Computed values

When the reaction O-Fe(C5H5)* + N2H4 → O-Fe(NHNH2)* + CpH (co-reactant's ligand exchange; following O-H* + FeCp2 → O-Fe(C5H5)* + CpH; the grafted Fe is bonded to one O and one OH of the surface) on α-cristobalite SiO2(101) with 4.9 single silanols per nm² (1.63 nm² cell) is calculated with transition-state theory on RPBE//r2SCAN+rVV10 (remark: r2SCAN+rVV10 missed its lab check on barriers; a lower path may exist), the base-10 logarithm of the per-site rate (s⁻¹, per free site) of barrier crossing from the gas at 1 Torr and 200 °C is -6.9, the base-10 logarithm of the per-site rate (s⁻¹, per free site) of barrier crossing from the gas at 1 Torr and 300 °C is -5.6, the base-10 logarithm of the per-site rate (s⁻¹, per free site) of barrier crossing from the gas at 1 Torr and 400 °C is -4.6, the log10 k (s⁻¹) for barrier crossing from the adsorbed state, 100 °C is -5.0, the log10 k (s⁻¹) for barrier crossing from the adsorbed state, 200 °C is -1.3 and the log10 k (s⁻¹) for barrier crossing from the adsorbed state, 300 °C is 1.1.